Formula & Space group & System & Method & Remark & Result \\
\hline
AsIn & No. 119 & substitutional cadmium on the indium site (Cd$_{\mathrm{In}}$), under -3% of biaxial strain in the (001) plane, 12.5% Cd & PBEsol & - & calculated gap between filled and empty levels 0.000 eV \\
HfSnO4 & I41/amd & V substituting for Hf, 1 in 4 & PBEsol0 & - & calculated gap between filled and empty levels 3.530 eV; net spin moment of the cell 1 μB; largest spin moment on one atom 0.835 μB \\
γ-Ni$_2$O$_4$Si & - & substitutional antimony on the silicon site (Sb$_{\mathrm{Si}}$), 1 in 4 & LDA & doubtful: the moment doesn't fit the electron count, so bands are partly filled on this k-mesh & calculated gap between filled and empty levels 0.000 eV \\
In4Ga2P3As3 & P3m1 & - & PBE & - & calculated gap between filled and empty levels 0.033 eV \\
AlGa$_3$Sb$_4$ & No. 156 & substitutional tin on the antimony site (Sn$_{\mathrm{Sb}}$) (site 2 of 4), 25% Sn & r2SCAN & - & calculated gap between filled and empty levels 0.000 eV \\
In3Ga2Sb2As3 & Cm & neutral H interstitial, 30-atom cell & RPBE & - & calculated gap between filled and empty levels 0.000 eV \\
KSn2AsBr2 & P-6m2 & neutral Br vacancy, 24-atom cell & r2SCAN & doubtful: the moment doesn't fit the electron count, so bands are partly filled on this k-mesh & calculated gap between filled and empty levels 0.000 eV \\
B$_2$BaCuO$_5$ & No. 5 & neutral hydrogen in an interstitial position (H$_{\mathrm{i}}$), 27-atom cell & PBE & - & calculated gap between filled and empty levels 0.000 eV \\
ZrSiS & Cmme & under +1.6% of biaxial strain in the (110) plane & PBEsol & - & calculated gap between filled and empty levels 0.000 eV \\
Ge$_3$Si & No. 186 & neutral germanium self-interstitial (Ge$_{\mathrm{i}}$), 32-atom cell & PBE & - & calculated gap between filled and empty levels 0.000 eV \\
In4PAs3 & Cm & Si substituting for As (site 4 of 4), 16.7% Si & PBEsol+D3 & - & calculated gap between filled and empty levels 0.000 eV \\
α-ILiO$_3$ & - & neutral iodine vacancy (V$_{\mathrm{I}}$), 30-atom cell & HSE06@PBE & - & calculated gap between filled and empty levels 3.136 eV; net spin moment of the cell 1 μB; largest spin moment on one atom 0.267 μB \\
SeTeW & No. 156 & substitutional bismuth on the tellurium site (Bi$_{\mathrm{Te}}$) (site 4 of 4), 25% Bi & PBE+rVV10L & - & calculated gap between filled and empty levels 0.000 eV \\